DFT results

| compound | symmetry | system | method | volume [Å³/atom] |
|---|---|---|---|---|
| Sr₂As₂O₂Te₃ | C2/m | - | HISS | 25.4 |
| MoCr₇ | I4/mmm | +1% biaxial strain in the (001) plane | MACE-MPA-0 (machine-learned potential) | 12.6 |
| AlSnCu | Ima2 | - | PET-OMat-S (machine-learned potential) | 18.1 |
| ordered Sn₂Se₁.₅S₁.₅ | P2/m | - | optPBE-vdW | 25.9 |
| MgCuP | P4/nmm | - | PET-MAD-S 1.6 (machine-learned potential) | 14.9 |
| Y3Al | Pm-3m | - | LDA | 25.2 |
| MnNiIrPt | Pmmm | - | r2SCAN | 13.4 |
| chalcopyrite ZnSnN₂ | - | at 2.5 GPa | MS-B86bl | 13.6 |